Within r2SCAN meta-GGA, cubic AsIn (F4̄3m) (in shear on (110) along [1-10], other stresses relaxed) is found to have a shear modulus G at small strain of 18.7 GPa.
Within r2SCAN meta-GGA, hexagonal AlNTi₂ (P6₃/mmc) (MAX-phase structure, in shear on (10-10) along [-12-10], other stresses relaxed) is found to have a shear modulus G at small strain of 132 GPa.